Computed values

Experiment gives RhMnSb (F-43m) a = 6.152 Å (C1_b half-Heusler, 298 K). PBEsol predicts that RhMnSb in F-43m, no. 216 has a length of lattice vector a of 6.005 Å, a mass density of 8.576 g/cm^3, an average nearest-neighbor distance of 2.600 Å and a mean Rh–neighbor distance (8 nearest neighbors) of 2.600 Å.
PBEsol gives a neutral In vacancy in In<sub>2</sub>PtHf<sub>6</sub> in P-62m, no. 189 (27-atom cell) a near-Fermi-level density of states (DOS, window half-width ≈ 0.4 eV) of 0.974 states/eV per atom.
TPSS gives Cd substituting for La (site 2 of 2) in La2W2O9 in P-1 (1 in 4) (remark: doubtful: it includes the strain energy of another functional's geometry) a substitutional energy of 8.93 eV.
EAM (force field) predicts that NiCo<sub>4</sub>Fe<sub>5</sub> (101) in P4/m, no. 83 (10.3 Å film) has a surface energy per unit area of 2.02 J/m².
HISS gives the (101) surface of TaPt4 in I4/m (13.3 Å film) a calculated band gap of 0.00 eV.
PET-MAD-S 1.6 (machine-learned potential) predicts that Ti2PBi in P63/mmc has a formation energy per atom of -0.88 eV atom⁻¹.
PBEsol predicts that Rb<sub>2</sub>TeBr<sub>4</sub>I<sub>2</sub> in I4/m, no. 87 has an electron effective mass of 0.45 m0.
MEAM (force field) predicts that Ni<sub>2</sub>Co<sub>20</sub>FeMn in Amm2, no. 38 has a polycrystalline shear wave velocity of 3.102 km s⁻¹ and a Debye temperature from elastic constants of 463.4 K.
HISS gives a vanadium-on-Cr substitution in GaCr<sub>4</sub> in I4/m, no. 87 (5% V) (remark: doubtful: the average over energy may be far from the value at the Fermi level itself, and can even change the other way) a near-Fermi-level density of states (DOS, window half-width ≈ 0.4 eV) of 0.368 states/eV per atom.
r2SCAN gives a Cd-on-Bi substitution in a sheet of Bi<sub>2</sub>Sb<sub>2</sub>S<sub>3</sub>Te<sub>3</sub> (1 in 4) (remark: doubtful) a work function Φ of 5.43 eV.
r2SCAN predicts that the (010) surface of NdO2 in C2/m (8.0 Å film) has an E<sub>vac</sub> − E<sub>VBM</sub> of 3.70 eV.
PBEsol gives CuAgAu2In2Al2Te8 in C2 a volume per atom of 30.4 Å³/atom.
vdW-DF3-opt2 gives La3Cu2Zn in P4/mmm a near-Fermi-level density of states (DOS, window half-width ≈ 0.2 eV) of 1.091 states/eV per atom.
SCAN+rVV10 gives FeNi<sub>3</sub> (0001) in P6<sub>3</sub>/mmc, no. 194 (6.0 Å film) (remark: doubtful) a near-E<sub>F</sub> spin polarization of -69.13 %.
PBEsol gives Al<sub>3</sub>RhIr<sub>2</sub>Zr<sub>3</sub> (10-10) in P-62m, no. 189 (6.1 Å film) a work function Φ of 3.67 eV.
PBEsol predicts that the (110) surface of Sr2Au2Bi in Cmmm (13.5 Å film) has a calculated band gap of 0.00 eV.